Calculated properties

crystal & symmetry & functional & result \\
\hline
LaYTaNbO₈ & No. 3 & PBE & harmonic average of the effective mass of holes over crystal directions 1.855 mₑ \\
AsPS₃ & No. 14 & r2SCAN+D4 & harmonic average of the effective mass of holes over crystal directions 1.145 mₑ \\
Cs₂PdHgICl₅ & No. 107 & PBE & harmonic average of the effective mass of holes over crystal directions 0.641 mₑ; maximum zone-centre phonon frequency ω_max of the modelled cell 294.0 1/cm \\
SiS₂ & No. 137 & RPBE+D3 & harmonic average of the effective mass of holes over crystal directions 1.004 mₑ \\
In₃AlP₄ & No. 38 & PBE & harmonic average of the effective mass of holes over crystal directions 0.205 mₑ \\
Ag4SO & P-43m & r2SCAN & harmonic average of the effective mass of holes over crystal directions 0.528 mₑ; C11 64.97 GPa; C12 63.96 GPa; C44 -1.77 GPa \\
SnGeSc₂Te₅ & No. 8 & revPBE & harmonic average of the effective mass of holes over crystal directions 0.219 mₑ \\
Cd₄Mg₃ZnSe₃Te₅ & No. 6 & PBEsol & harmonic average of the effective mass of holes over crystal directions 0.294 mₑ; energy of mixing ΔE_mix (reference states: Cd₄Zn₄Se₃Te₅ and Cd₄Mg₄Se₃Te₅, both in space group Pm) 8.076 meV atom⁻¹ \\